DFT results

With DFT-PBEsol, we obtain for ordered Na₂AuP₀.₅Sb₀.₅ (Amm2) (remark: doubtful: the gap is so narrow that the bands may be inverted) an electron effective mass of 0.15 m_e.

With DFT-r2SCAN, we obtain for BaSrIn4O8 (P-31m) an electron effective mass of 0.30 m_e.

Calculations on ordered Ba₀.₂₅Sr₀.₅Ca₀.₂₅S (P2/m) with SG4 (remark: doubtful) yield an electron effective mass of 0.42 m_e.

Calculations on ordered MgSnP₁.₅As₀.₅ (C2) with DFT-r2SCAN yield an electron effective mass of 0.15 m_e.

With DFT-PBEsol, we obtain for Na₂RbOCl (P4/mbm) an electron effective mass of 0.35 m_e.

With WC, we obtain for SrSiN₂ (I4̄2d) an electron effective mass of 1.04 m_e.

Calculations on Li₅NaO₆ (Cm) with DFT (LDA) yield an electron effective mass of 1.30 m_e.

With DFT-PBEsol, we obtain for SrBa₂S₃ (Immm) (remark: doubtful) an electron effective mass of 0.42 m_e.

With WC, we obtain for ordered Mg₀.₅Hg₀.₅SiP₂ (I4̄) an electron effective mass of 0.31 m_e.

Calculations on TlKSeS (Ima2) with r2SCAN+D3(BJ) yield an electron effective mass of 0.40 m_e.

Calculations on HgPbCl6 (R-3) with DFT-PBEsol yield an electron effective mass of 0.38 m_e.

With vdW-DF2, we obtain for K2PtF6 (Fm-3m) an electron effective mass of 1.92 m_e.